Calculated properties

[r2SCAN meta-GGA] Pt₂TaTi (P4/mmm): states at the Fermi level per eV per atom of its element (Ti 3d) = 0.76, states at the Fermi level per eV per atom of its element (Ta 5d) = 0.74, states at the Fermi level per eV per atom of its element (Pt 5d) = 0.25
[r2SCAN meta-GGA] ordered NiGa₀.₅Al₀.₅ (P4/mmm): resistivity times mean free path along worst axis = 7.84 ×10⁻¹⁶ Ω m²
[r2SCAN meta-GGA] WSnZnO₆ (P3̄1c): theoretical least direct gap with spin-orbit coupling = 2.94 eV
[r2SCAN meta-GGA] Al₂Au₅Ag₂ (C2/m): states at Fermi level with spin-orbit coupling = 0.28 per eV per atom